Simulation summary

YScCu2O2TeSe (Imm2) by MS0 (remark: doubtful: it includes the strain energy of another functional's geometry) → mixing enthalpy with respect to P4mm YScCu₂O₂Se₂ and P4mm YScCu₂O₂Te₂ 8.833 meV/atom